Calculated properties

Formula & Symmetry & Case & Functional & Remark & Result \\
\hline
Ga2AlBN4 & P-42m & - & PET-OMAD-S (machine-learned potential) & - & atomic volume 9.6 A^3/atom \\
AgScO2 & P63/mmc & - & GW (G₀W₀@LDA) & - & theoretical smallest direct gap 4.074 eV \\
TiPtO$_{4}$ & I4$_{1}$md & - & r2SCAN & - & minimum optical phonon frequency ω$_{min}$ at the Γ point (imaginary modes negative) 107.4 cm⁻¹ \\
Au$_{2}$SnSTe$_{2}$ & P3m1 & - & SG4 & - & formation energy -0.10 eV atom⁻¹ \\
LiF$_{2}$ & P$\bar{1}$ & - & PET-OMat-S (machine-learned potential) & - & atomic volume 11.6 A^3/atom \\
TaNi$_{2}$Cu & I4/mmm & keeping the HfNi$_{2}$Cu lattice & LDA & - & DOS near E$_{F}$ (about ±0.2 eV) 0.871 states/eV per atom; mean Fermi velocity ⟨v$_{F}$⟩ 1.766 10⁵ m/s; largest on-site spin moment 0.000 μB \\
Zr2PdAuCu2In2 & P-4m2 & - & r2SCAN & - & atomic volume 17.5 A^3/atom \\
Ti$_{2}$CAs & P6$_{3}$/mmc & - & HSE06 & - & formation energy -1.04 eV atom⁻¹ \\
EuGe2-type BaSi$_{2}$ & - & (0001)-plane biaxial strain: -0.75% & HSEsol & - & DOS near E$_{F}$ (about ±0.2 eV) 0.221 states/eV per atom; mean Fermi velocity ⟨v$_{F}$⟩ 6.281 10⁵ m/s; energy difference ΔE with respect to the unstrained lattice 1.388 meV atom⁻¹; average in-plane normal stress (+ tensile, − compressive) -1.195 GPa \\
FrTl$_{2}$NbS$_{4}$ & I$\bar{4}$2m & -1.6% [110] uniaxial strain & HSE06 & - & theoretical VBM–CBM gap 3.32 eV \\
InGaTe$_{2}$ & P4/mmm & under 3 GPa pressure & HSE06 & doubtful & mean Fermi velocity ⟨v$_{F}$⟩ 8.311 10⁵ m/s \\
InLaAg$_{2}$ & Fm$\bar{3}$m & - & r2SCAN & - & DOS near E$_{F}$ (about ±0.2 eV) 0.372 states/eV per atom; mean Fermi velocity ⟨v$_{F}$⟩ 6.569 10⁵ m/s \\
In$_{2}$AlGaP$_{2}$Sb$_{2}$ & Cm & (010)-plane biaxial strain: -1.6% & HSE06 & - & minimum optical phonon frequency ω$_{min}$ at the Γ point (imaginary modes negative) 44.55 cm⁻¹ \\
Sc$_{4}$In$_{3}$N$_{7}$ & R3m & -3% [0001] uniaxial strain & BEEF-vdW & - & energy difference ΔE with respect to the unstrained lattice 11.26 meV atom⁻¹; uniaxial normal stress (compression negative) -9.567 GPa \\
BeAl2Te3Se & P1 & +3% uniaxial strain along [100] & LDA & - & energy difference ΔE with respect to the unstrained lattice 3.211 meV atom⁻¹; uniaxial normal stress (compression negative) 1.378 GPa \\
GaInS$_{2}$ & R3m & - & PET-OMat-S (machine-learned potential) & - & elastic stiffness c11 51.26 GPa; elastic stiffness c12 61.66 GPa; elastic stiffness c13 6.18 GPa; elastic stiffness c33 17.80 GPa; elastic stiffness c44 6.32 GPa \\